BEEF-vdW gives Ag4PtCu3 (space group C2/m) a V/N of 16.0 Å³/atom.

PBEsol+SOC gives CaV2O5 (space group P21/m) a largest single-site spin moment (m_max) of 0.912 μ_B and a largest magnitude of the atomic orbital moment μ_L of 0.018 μ_B.

HSE06 hybrid DFT gives Hf3Zr2CN4 (space group C2/m) a density of states within about 0.4 eV of the Fermi energy of 0.234 states/eV per atom.

HSE06 hybrid DFT predicts that Sr substituting for Ba (site 2 of 2) in 9R-BaRuO3 (space group R-3m) (1 in 6) (remark: doubtful: it includes the strain energy of another functional's geometry) has an energy of substitution of 0.30 eV.